First-principles data

DFT-PBE run on Al₂NiRh (space group P4/mmm, No. 123), uniaxially strained by -1.2% along [001] finished: frequency of the lowest Γ-point optical mode (negative values denote imaginary frequencies) = 147.6 cm-1
MACE-MPA-0 (machine-learned potential) run on Al₁₂Mo₂NbTa (space group Pmmm, No. 47), uniaxially strained by -3.6% along [100] finished: energy difference ΔE with respect to the unstrained lattice = 7.557 meV atom⁻¹, uniaxial stress (tension positive) = -4.303 GPa
LAK run on corundum-type In2O3 (space group R-3c), +3.6% biaxial strain in the (0001) plane (remark: doubtful) finished: directionally averaged hole effective mass (harmonic mean) = 2.617 m0
DFT (LDA) run on FeCo2Ni (space group Cmmm), -1% biaxial strain in the (001) plane finished: total magnetic moment per atom = 1.66 μ_B/atom
rSCAN run on ScAl3O6 (space group R3), -1.5% biaxial strain in the (0001) plane (remark: doubtful) finished: directionally averaged hole effective mass (harmonic mean) = 2.801 m0
PBE+U run on EuZrSe3 (space group Pnma) finished: total magnetic moment per atom = 1.40 μ_B/atom
DFT-PBEsol run on Au (space group Fm3̄m, No. 225) finished: second-order elastic constant C44 = 35.26 GPa, Poisson's ratio from the Hill-averaged bulk and shear moduli = 0.435, polycrystalline P-wave velocity = 3.285 km/s, aggregate shear-wave velocity V_S = 1.111 km/s, elastic Debye temperature θ_D = 146.4 K [measured: C44 42 GPa (fcc, 298 K), Poisson's ratio 0.42 (fcc), longitudinal speed of sound 3240 m/s (293 K, hard-drawn), transverse speed of sound 1200 m/s (293 K, hard drawn), Debye temperature 165 K (low-temperature value)]
rev-vdW-DF2 run on Ge2As2Te5 (space group P-3m1), at 3 GPa finished: relative volume variation = -5.541 %
DFT-PBEsol run on FeMn₅Ge₂ (space group Amm2, No. 38) finished: atomic volume = 11.5 Å³ per atom
RPBE run on ZnMgSi₂N₄ (space group Pc, No. 7) finished: directionally averaged hole effective mass (harmonic mean) = 1.172 m0
MACE-MPA-0 (machine-learned potential) run on NiFe₃B₄ (space group Imm2, No. 44), uniaxially strained by -1% along [001] finished: atomic volume = 7.8 Å³ per atom
DFT (LDA) run on Si₅C₃Ge₂ (space group I4̄m2, No. 119) finished: calculated electronic band gap = 0.00 eV
DFT-PBE run on NbCo₃Li₂O₈ (space group P6₃mc, No. 186), uniaxially strained by -1.2% along [112̄0] (remark: doubtful) finished: directionally averaged hole effective mass (harmonic mean) = 3.772 m0
HSE03 run on CuAu-ordered AlGaAs2 (space group P-4m2) finished: calculated electronic band gap = 1.71 eV
DFT (LDA) run on Pb₂CGe (space group Pmn2₁, No. 31) finished: atomic volume = 23.4 Å³ per atom
DFT-PBEsol run on GeSnF2I2, sheet (remark: doubtful) finished: ionization potential = 5.93 eV